Simulation summary

PBEsol ΔSCF on r2SCAN+rVV10 geometries run on bare Ge(100), with buckled dimers (p(2×2)), O atom (bonded to C and Si, and to Ge of the surface) of intact adsorbed Si(OEt)4, coverage 0.78 per nm² (remark: not checked against measurements) finished: O 1s core-level shift relative to O bonded to C and Si in gas-phase TEOS = 0.26 eV
HSE06 ΔSCF run on SiO₂/Si₀.₇₅Ge₀.₂₅(110) strained to Si, O atom (bonded to 1 B at 1.36 Å and 1 Si at 1.62 Å with an angle of 130°; bonded to the added B; 5.2 Å into the amorphous SiO2 from the interface) at a Si dangling bond (backed by three O) with B in place of the Si (charge 0; 4.1 Å into the amorphous SiO2 from the interface) in a stack (remark: atoms' shifts narrowly missed their lab check; one small model of the interface) finished: defect-induced shift in the O 1s binding energy of the same atom = 0.30 eV
PBEsol ΔSCF on HSE06 geometries run on slab of GaN with SiO₂-covered polar faces, O atom (bonded to 2 Si at 1.61 Å with an angle of 173°; 3.1 Å from the defect's centre; 2.5 Å into the amorphous SiO2 from the interface at the Ga face (0001) of GaN) at a Ga dangling bond (backed by three N) with added F (charge 0; at the interface at the Ga face (0001) of GaN) in a stack (remark: atoms' shifts narrowly missed their lab check; one small model of the interface) finished: O 1s core-level shift with respect to the mean binding energy in the interior of a-SiO₂ without the defect = -0.68 eV, O 1s core-level shift in the initial-state approximation, relative to the average for atoms inside the amorphous SiO₂ in the absence of the defect = -0.46 eV, final-state contribution to the O 1s core-level shift relative to the mean line inside defect-free amorphous SiO₂ = -0.22 eV
HSE06 ΔSCF on r2SCAN geometries run on amorphous In-Ga-Zn oxide (In:Ga:Zn = 3:1:1), O atom (neighbours Ga at 1.82 Å (which has 4 O), Zn at 2.04 Å (4 O), In at 2.20 Å (6 O), In at 2.64 Å (5 O); 2.39 Å from the defect) at interstitial H (charge -1; as H on metal; nearest metals Zn at 1.9 Å, In at 1.9 Å, In at 2.1 Å, In at 3.1 Å and In at 3.2 Å) (remark: not checked against measurements; a learned potential made the glass; usually not the lowest form at this charge; includes a lasting rearrangement of the glass; without the cell's charged background, about 0.2 eV higher per unit of positive charge) finished: ΔBE(O 1s) relative to the O mean in the defect-free film = -0.48 eV
PBEsol ΔSCF on HSE06 geometries run on monoclinic HfO2(001) on amorphous SiO2, O atom (bonded to 2 Hf at 1.90 to 1.94 Å with an angle of 137°; 2.7 Å from the defect's centre; 0.9 Å into the monoclinic HfO2 from the interface) at an O vacancy (charge 0; 3.5 Å into the monoclinic HfO2 from the interface) in a stack (remark: atoms' shifts narrowly missed their lab check; one small model of the interface) finished: O 1s binding energy shift with respect to the average peak position within the monoclinic HfO₂ without the defect = -0.46 eV, initial-state term of ΔE_B(O 1s) relative to the mean E_B inside defect-free monoclinic HfO₂ = -0.44 eV, final-state (screening) contribution to the O 1s binding-energy shift with respect to the mean peak position inside the monoclinic HfO₂ without the defect = -0.02 eV
LAK ΔSCF on r2SCAN geometries run on a-InGaO (In:Ga = 3:1), O atom (of a hydroxyl; neighbours In at 2.16 Å (which has 5 O), In at 2.36 Å (7 O), In at 2.47 Å (6 O); H at 0.979 Å; 0.98 Å from the defect) at interstitial H (charge +1; as a hydroxyl; nearest metals In at 2.7 Å, In at 2.7 Å, In at 2.8 Å, In at 2.9 Å and In at 3.0 Å) (remark: a learned potential made the glass; includes a lasting rearrangement of the glass; without the cell's charged background, about 0.2 eV higher per unit of positive charge) finished: ΔBE(O 1s) relative to the O mean in the defect-free film = 1.48 eV
PBEsol ΔSCF on r2SCAN+rVV10 geometries run on bare TiN(111), ending in Ti, O atom (bonded to 3 Ti of the surface; one of 4 alike) of reacted RuO4 (split into Ru (on Ti) and 4 × O (on Ti)), adsorbed at a surface density of 1.08 × 10¹⁴ per cm² (remark: not checked against measurements; other products may be lower) finished: O 1s BE shift (after adding the work function of the surface without adsorbates, reference: O attached to Ru in RuO₄ vapor) = -4.45 eV
LAK ΔSCF on r2SCAN geometries run on non-crystalline In–Ga–Zn oxide with [In]:[Ga]:[Zn] = 5:1:3, O atom (neighbours Zn at 1.97 Å (which has 5 O), In at 2.12 Å (5 O), In at 2.14 Å (5 O), Zn at 2.27 Å (5 O)), quenched sample no. 6, free of defects (remark: not checked against measurements; a learned potential made the glass) finished: ΔBE(O 1s) relative to the O mean in the defect-free film = -0.20 eV